CH<sub>3</sub>OH on Rh(211) with 1.7 preadsorbed MeCp ligands per nm², slab cell with a surface area of 1.78 nm² by optB88-vdW//rev-vdW-DF2 (remark: the same calculation in rev-vdW-DF2 missed its lab check on clean surfaces; the layer has a lower arrangement that the search missed) → adsorption energy E<sub>ads</sub> (negative = bound) -0.86 eV
Al(acac)(CH3)2 adsorbed on Mo(111), acac: acetylacetonate by detailed balance with unit sticking on rev-vdW-DF2 (remark: this method missed its lab check on binding energies) → log10 of the desorption rate constant in s⁻¹ at 200 °C -16.5, log10 of the desorption rate constant in s⁻¹ at 300 °C -10.1, log10 of the desorption rate constant in s⁻¹ at 400 °C -5.6
vacancy-compensated Si-doped AlN in the layered hexagonal phase, kept flat, with 6.25% Si and 2.08% vacancies per cation site, on a wurtzite-phase (0001) template at -3% epitaxial strain, single quasirandom Al<sub>44</sub>Si<sub>3</sub>N<sub>48</sub> supercell by r2SCAN (remark: not checked against measurements) → ΔE vs. wurtzite film 636.7 meV per formula unit
fluorinated monoclinic HfO2(-111), with 18.3 F per nm², surface Hf atom (bonded to 5 F and 3 O; 2.0 Å below the adsorbate-free surface's top heavy atom) beside intact adsorbed SiMe3(OMe), coverage 0.76 per nm² by r2SCAN on r2SCAN+rVV10 geometries (remark: the surface is metastable, as it has a lower form; a bond of the surface opens) → Bader charge on Hf in the ground state 2.71 e, Bader charge of Hf with the core hole (hole charge included) 2.90 e
cubic BAs in F-43m, Sb on B's site, net spin 1 μB at charge +1 and 0 μB at charge 0 by HISS (remark: such values missed their lab check) → emission linewidth at 0 K for hole capture by the 0 charge state 0.16 eV
sinoite (Si<sub>2</sub>N<sub>2</sub>O), Si-site Ni, charge 0, spin 2, about C1 symmetry, nucleus: Ni with 1 O at 1.77 Å and 3 N at 1.84 to 1.90 Å, part of the defect and with the most spin by DD-PBE0 on HSE06 geometries → spin density integrated over the atom's Voronoi cell 2.090 electrons
oxygen interstitial close to the amorphous SiO<sub>2</sub>/amorphous InGaZnO<sub>4</sub> interface, depth of 1.8 Å in amorphous SiO<sub>2</sub> from interface 1, 2 Si neighbor(s) in charge state +2, 2 Si neighbor(s) in charge state -2 by TASK (remark: one site in one model; a metastable level in HSE06; the same calculation in HSE06 missed its lab check) → ε(0/-1) − E<sub>VBM</sub>, a-InGaZnO<sub>4</sub> 1.17 eV, ε(-1/-2) − E<sub>VBM</sub>, a-InGaZnO<sub>4</sub> 1.24 eV
cobalt interstitial in amorphous La<sub>2</sub>Hf<sub>2</sub>O<sub>7</sub>, +1 charge state, Fermi level at the middle of the gap, averaged over supercells using the most stable site in each by DD-PBE0 on r2SCAN geometries (remark: not checked against measurements; a learned potential made the glass; the glass settled further in some cells) → solution energy relative to a free Co atom -2.85 eV
P solute at the Σ9(114)[1-10] STGB in fcc Cu, one solute per 1.08 nm² of boundary area by r2SCAN (remark: this method missed its lab check) → energy change on moving the solute from a substitutional site in bulk Cu to the most stable segregation site -0.38 eV
Zr(NEtMe)4 adsorbed on bare Ti(0001), molecular adsorption, coverage 0.64 nm⁻² by r2SCAN+rVV10 (remark: may include a change of the slab's magnetic state; the slab's magnetism is unchecked; the slab's magnetism is probably much exaggerated; at best metastable, as a reacted form is lower in r2SCAN+rVV10) → min. d(Zr–Ti), adsorbate Zr to surface Ti 2.74 Å, min. d(C–Ti), adsorbate C to surface Ti 2.32 Å, min. d(N–Ti), adsorbate N to surface Ti 2.27 Å, min. d(H–Ti), adsorbate H to surface Ti 1.98 Å, largest change in zirconium-nitrogen bond length on adsorption 0.254 Å, largest change in carbon-hydrogen bond length on adsorption 0.050 Å
Ni substituting for one Si atom at a depth of 3.4 Å in Si/Ti-terminated TiSi(210), axis convention b < c < a by BEEF-vdW on rescaled rev-vdW-DF2 geometries (remark: the same calculation in rev-vdW-DF2 missed its lab check on pure metals) → substitution energy relative to bulk Si and ferromagnetic bulk Ni 0.86 eV, solute segregation energy (zero at the corresponding site 5.0 Å deep, negative where this site is more stable) -0.05 eV
second intermediate in the aqueous cleavage of the Si-H bond of Si(OH)3-H by water (helped by NH3), 3 further explicit waters, etchant at 1 mol/L, associative path; at this point: with the bond broken and a new group on the center by B3LYP-D4/C-PCM → d(Si–H) for the bond to the leaving group 3.418 Å
initially clean Ru(10-10) after adsorption of 13.1 S atoms per nm², reaction H2S(g) → S(surface) + H2(g), 0.92 nm² slab cell by r2SCAN+rVV10 (remark: this method missed its lab check; a rebuilt layer, which a real surface needn't reach; r2SCAN+rVV10's magnetism here may be an artefact) → mean energy of reaction for building up this coverage from zero -1.67 eV
amorphous La2O3, reaction La-O + H2O → La-OH + H-O of one molecule with one La-O bond, at one 2.45 Å bond picked for a low transition state, with the attacked La bonded to 6 O, and the leaving O to 4 La at angles of 91°, 102° and 152° to the bond, with the molecule beside it, before it reacts by r2SCAN+rVV10 (remark: a learned potential made the glass; other bonds change too) → Bader charge on the attacked La atom 2.12 e, q<sub>Bader</sub>(leaving O) -1.38 e, Bader charge on the O atom of the molecule -1.37 e, Bader charge q(H) of the transferred atom 0.63 e
sphalerite-type ZnS(110) carrying one H<sub>2</sub>S per surface Zn atom, one in three dissociated to SH and H, reaction S-H* + AlMe3 → S-AlMe2* + CH4 (first ligand exchange), in-plane supercell area 1.22 nm² by r2SCAN+rVV10 (remark: this method missed its lab check on barriers; the reference surface relaxed to a lower form) → surface reaction barrier from the adsorbed reactant, E<sub>act</sub> 0.25 eV, transition-state energy relative to the separated reactants -0.72 eV, activation energy of the reverse reaction starting from the adsorbed products 1.96 eV
PbZr<sub>0.5</sub>Ti<sub>0.5</sub>O<sub>3</sub>(001) thin-film capacitor (polar tetragonal P4mm phase) with VN(001) electrodes at zero bias (short circuit), 17 cation planes thick, ending in PbO, ordered alloy, rock-salt VN strained to fit the film, abrupt single-domain model by spin-polarized r2SCAN+rVV10 on geometries relaxed without spin (remark: the same calculation in r2SCAN+rVV10 missed its lab check; carriers spilled into the film in r2SCAN+rVV10, so barriers and fields reflect a pinned band edge, not the interface; includes any change in the interface's bonding) → Φ<sub>n</sub>(P away from electrode) − Φ<sub>n</sub>(P toward electrode) -0.68 eV